When Ag incorporated on the Pt sublattice in tetragonal PtZn3 (space group I4/mmm) (substitution level 1/9) is calculated with r²SCAN+SOC, the mean density of states in a window of roughly ±0.4 eV centred on E_F is 0.206 states/eV per atom.

We ran BEEF-vdW on tetragonal CsNi2F6 (space group I41/amd) and found that its mean density of states in a window of roughly ±0.4 eV centred on E_F is 0.272 states/eV per atom, its electron spin polarization in an energy window around E_F is 47.06 % and its largest local magnetic moment (spin contribution) is 1.274 μ_B.

When rhombohedral Hf7ZrV6Fe6W4 (space group R3m) is calculated with GGA-PBEsol, the mean density of states in a window of roughly ±0.4 eV centred on E_F is 1.173 states/eV per atom, the electron spin polarization in an energy window around E_F is -5.87 %, the largest local magnetic moment (spin contribution) is 0.996 μ_B and the mixing enthalpy with respect to R-3m Zr4V3Fe3W2 and R-3m Hf4V3Fe3W2 is 0.314 meV per atom.

We ran HSE on Mn incorporated on the Ru sublattice in cubic Ta2CrRu (space group Fm-3m) (substitution level 1/8) and found that its mean density of states in a window of roughly ±0.4 eV centred on E_F is 0.178 states/eV per atom.